First-principles data

Crystal; Case; Theory; Remark; Result
OH-terminated amorphous SiO2 (4.1 OH nm⁻²); "bis(ethylcyclopentadienyl)ruthenium adsorbed on a full inhibitor layer of (dimethylamino)trimethylsilane (bound by SiMe3(NMe2) + H* → SiC3H9* + C2H7N; 2.8 per nm²), less one molecule per cell,, 1.45 nm² cell"; transition-state theory on ωB97M-V//r2SCAN+rVV10; "not checked against measurements; one patch of a glass that a learned potential made; the slab has a lower form; with estimated vibrations"; "Arrhenius activation energy of molecular desorption (250 °C) 0.77 eV; log10 of the rate constant of molecular desorption in s⁻¹ (150 °C) 9.0; log10 of the rate constant of molecular desorption in s⁻¹ (250 °C) 10.8; log10 of the rate constant of molecular desorption in s⁻¹ (350 °C) 12.0"
OH-terminated amorphous Ta2O5 (4.7 OH nm⁻²); bis(ethylbenzene)molybdenum adsorbed, 1.27 nm² cell; transition-state theory on HSE06-D3(BJ)//r2SCAN+rVV10; "not checked against measurements; crowded by its periodic images; one patch of a glass that a learned potential made; the slab has a lower form"; "Arrhenius activation energy of molecular desorption (250 °C) 1.50 eV; log10 of the rate constant of molecular desorption in s⁻¹ (150 °C) 0.5; log10 of the rate constant of molecular desorption in s⁻¹ (250 °C) 4.0; log10 of the rate constant of molecular desorption in s⁻¹ (350 °C) 6.3; log10 of the rate constant of molecular desorption in s⁻¹ (450 °C) 7.9"